{"formula": "Na2HgSiTe4", "sg": "C2, No. 5", "case": "(10-1) slab", "xc": "r2SCAN+rVV10", "specific surface energy [J m⁻²]": 0.40}
{"formula": "NaDyO2", "sg": "C2/c, No. 15", "case": "(24-1) slab", "xc": "r²SCAN", "specific surface energy [J m⁻²]": 0.85}
{"formula": "Hf6ZrTi", "sg": "P-6m2", "case": "(21-32) surface", "xc": "r²SCAN", "specific surface energy [J m⁻²]": 2.11}
{"formula": "Ag2GeTe3", "sg": "Imm2, No. 44", "case": "(011) slab", "xc": "r2SCAN+rVV10", "specific surface energy [J m⁻²]": 0.37}
{"formula": "Mg2Al7", "sg": "C2/m", "case": "(11-3) surface", "xc": "r²SCAN", "specific surface energy [J m⁻²]": 0.81}
{"formula": "Zr2TiSnO8", "sg": "P2, No. 3", "case": "(111) slab", "xc": "r²SCAN", "specific surface energy [J m⁻²]": 1.37}
{"formula": "4Hb-TaS2", "sg": "P63/mmc, No. 194", "case": "(0001) slab", "xc": "r²SCAN", "specific surface energy [J m⁻²]": 0.06}
{"formula": "BaAl2Te2Se2", "sg": "Cccm, No. 66", "case": "(011) slab", "xc": "r2SCAN+rVV10", "specific surface energy [J m⁻²]": 0.30}